DFT results

We ran HSE06 with spin–orbit coupling on CaSnSeS (Pmm2) and found that its S_undoped(300 K) with DOS scattering is 103 μV K⁻¹, its S_undoped(600 K) with DOS scattering is 64 μV K⁻¹ and its S_undoped(900 K) with DOS scattering is 61 μV K⁻¹.
We ran DFT (r2SCAN) on layered perovskite Sr2Nb2O7 (Cmc21) (remark: has imaginary modes) and found that its largest imaginary phonon frequency is -53 cm-1, its highest phonon frequency ω_max is 878 cm-1 and its highest longitudinal-optic mode frequency at the Brillouin zone centre is 868 cm-1.
We ran DFT (r2SCAN) on MgAlO(PO4) (P21/c) and found that its vibrational Helmholtz energy A_vib at 50 K is 95 meV atom⁻¹, its vibrational Helmholtz energy A_vib at 100 K is 95 meV atom⁻¹, its vibrational Helmholtz energy A_vib at 200 K is 89 meV atom⁻¹, its vibrational Helmholtz energy A_vib at 298 K is 77 meV atom⁻¹, its vibrational Helmholtz energy A_vib at 600 K is 11 meV atom⁻¹ and its vibrational Helmholtz energy A_vib at 1000 K is -128 meV atom⁻¹.
We ran DFT (r2SCAN) on LaIr2As2 (P4/nmm) and found that its V/N is 18.7 A^3/atom.
When CB electrons in La2Zr2O7 (Fd-3m) is calculated with r²SCAN with spin–orbit coupling, the S (300 K, doping 1e+18 cm⁻³) is -518 μV K⁻¹, the S (300 K, doping 1e+19 cm⁻³) is -322 μV K⁻¹, the S (300 K, doping 1e+20 cm⁻³) is -151 μV K⁻¹ and the S (300 K, doping 1e+21 cm⁻³) is -86 μV K⁻¹.
We ran DFT (r2SCAN) on antifluorite Mg2Pb and found that its rms vibrational amplitude of magnesium along a single axis at T = 0 K is 0.064 Å and its rms vibrational amplitude of lead along a single axis at T = 0 K is 0.036 Å.
We ran DFT (r2SCAN) on Mg2Cd3Se5 (I-4m2) and found that its ordinary index of refraction n_o (E ⊥ c) is 2.331 and its n_c is 2.315.
When CaNb2O4 (Pbcm) is calculated with DFT (r2SCAN) (remark: without LO-TO splitting), the highest phonon wavenumber at q = 0 (without LO–TO splitting) is 708 cm-1.